Task: estimate the DFT (PBEsol) result for Ti3W(001) surface [Cmcm] (6.6 Å slab).
Answer: density of electronic states g(E) within roughly 0.2 eV on either side of the Fermi level 1.631 states/eV per atom

Q: What does HISS give for the (110) surface of TiPd [P4/mmm] (15.8 Å film)?
A: The calculated E_gap is 0.0 eV.

Q: What does PBEsol+U give for ZnBi2MnO6 [R3]?
A: The maximum site-projected spin moment is 3.014 μ_B.

Q: What does r2SCAN+rVV10+SOC give for BaZn3Al4 [P4/mmm]?
A: The density of electronic states g(E) within roughly 0.4 eV on either side of the Fermi level is 0.312 states/eV per atom.

Task: estimate the DFT-LDA result for a two-dimensional (2D) nanosheet of Zr3VTe8 [R-3m] (2-layer).
Answer: magnetic moment per atom 0.1 μ_B/atom

Task: estimate the DFT (PBEsol) result for Rb2CuTaSe4 [Fddd].
Answer: formation energy from the elements -0.9 eV/atom

Task: estimate the r2SCAN+SOC result for Ti3Pt3Ge2Si [Imm2] (remark: doubtful).
Answer: effective mass of electrons 0.57 m0

Task: estimate the DFT (PBEsol) result for Li3CuCl4(11-20) surface [R3m] (9.5 Å slab).
Answer: calculated E_gap 2.5 eV

Task: estimate the revM06 result for tetragonal copper cadmium germanium selenide.
Answer: calculated width of the largest electronic gap close to E_F 2.699 eV and calculated E_gap (HOMO-LUMO) 2.699 eV
When it is measured, the band gap is 1.29 eV (α, stannite type).

Q: What does DFT-LDA give for Y4ScAg5 [P4/mmm]?
A: The density of electronic states g(E) within roughly 0.2 eV on either side of the Fermi level is 0.691 states/eV per atom.

Q: What does DFT (PBEsol) give for Li substituting for Au in TiAu2 [I4/mmm] (1 in 18)?
A: The density of electronic states g(E) within roughly 0.4 eV on either side of the Fermi level is 0.716 states/eV per atom, the spin polarisation near the Fermi level is 20.50 %, the total magnetization of the cell is 2.932 μ_B and the maximum site-projected spin moment is 0.284 μ_B.

Task: estimate the HSE06 hybrid DFT result for IrPt3Sb8(0001) surface [R-3] (3.7 Å slab).
Answer: calculated E_gap 0.0 eV

Task: estimate the r2SCAN meta-GGA result for neutral Cu on the Au site in AuCuSn3 [P-1] (vs. pure elements, 30 atoms/cell) (remark: doubtful: it includes the strain energy of another functional's geometry).
Answer: ΔE_f 0.4 eV

Q: What does OFR2 give for Ge substituting for Pb (14-fold site) in Li8Pb3 [C2/m] (1 in 9)?
A: The density of electronic states g(E) within roughly 0.4 eV on either side of the Fermi level is 0.235 states/eV per atom.

Task: estimate the DFT-LDA result for Zn replacing Sn in Ti2Sn [P63/mmc] (substitution level 1/12) (remark: doubtful: it includes the strain energy of another functional's geometry).
Answer: energy of substitution 0.7 eV

Task: estimate the r2SCAN meta-GGA result for a neutral Ga interstitial in Mg3Y3CuZnGa [P3] (27-atom cell, from the pure elements).
Answer: ΔE_f 0.3 eV